Computed values

V2Sn3Se10 in P-3m1 was studied in LDA, where its density of states within about 0.4 eV of the Fermi level equals 0.462 states/eV per atom, its spin polarisation near the Fermi level equals 62.97 % and its largest spin moment on one atom equals 1.229 μB. Ir1 Y2 Zn1 in P4/mmm, tetragonal was studied in WC, where its density of states within about 0.2 eV of the Fermi level equals 0.632 states/eV per atom. Within PBEsol, Mg1 N4 Zr3 in Pm-3m, cubic is found to have a Poisson's ratio (Hill average) of 0.215, a longitudinal speed of sound in a polycrystal of 8.643 km/s, a transverse speed of sound in a polycrystal of 5.205 km/s and an elastic Debye temperature of 759.7 K. O2 Sr1 Ta1 in C2/m, monoclinic (same cell size and shape as CaTaO2) was studied in vdW-DF-C09, where its density of states within about 0.2 eV of the Fermi level equals 0.378 states/eV per atom.